Simulation summary

With r²SCAN+U, we obtain for Mg₅CoO₆ (No. 12) a magnetization M of 0.0 μ_B/atom.
With r²SCAN+U, we obtain for ordered W₀.₅Mo₀.₅F₃ (No. 148) a magnetization M of 0.0 μ_B/atom.
Calculations on LiPtF₆ (No. 148) with r2SCAN meta-GGA yield a magnetization M of 0.1 μ_B/atom.
Calculations on V(BF4)F (C2/c) with r²SCAN+U yield a magnetization M of 0.0 μ_B/atom.
With r2SCAN meta-GGA, we obtain for LiGdSe₂ (No. 166) a magnetization M of 0.0 μ_B/atom.
With r2SCAN meta-GGA, we obtain for α-MnAs (No. 194) a magnetization M of 1.8 μ_B/atom. Experimentally, it has a saturation moment per atom of 1.7 μB (NiAs type).
Calculations on Cr3Se3S (Cm) with r2SCAN meta-GGA yield a magnetization M of 1.4 μ_B/atom.
With r²SCAN+U, we obtain for Ca₂MnHfO₆ (No. 14) a magnetization M of 0.0 μ_B/atom.
With r²SCAN+U, we obtain for Ni₂GeO₄ (No. 227) a magnetization M of 0.0 μ_B/atom.
Calculations on VS (No. 194) with r2SCAN meta-GGA yield a magnetization M of 0.0 μ_B/atom.
Calculations on Ba₃NiON₂ (No. 123) with r2SCAN meta-GGA yield a magnetization M of 0.0 μ_B/atom.
With r2SCAN meta-GGA, we obtain for CaAg₂GaF₈ (No. 10) a magnetization M of 0.1 μ_B/atom.
Calculations on tetragonal MnCuAs (No. 129) with r2SCAN meta-GGA yield a magnetization M of 0.0 μ_B/atom.
Calculations on Fe₄O₅ (No. 63) with r²SCAN+U yield a magnetization M of 0.0 μ_B/atom.
With r²SCAN+rVV10, we obtain for AgV₂F₁₂ (No. 2) a magnetization M of 0.1 μ_B/atom.
With r2SCAN meta-GGA, we obtain for Al₃CrS₆ (No. 146) a magnetization M of 0.0 μ_B/atom.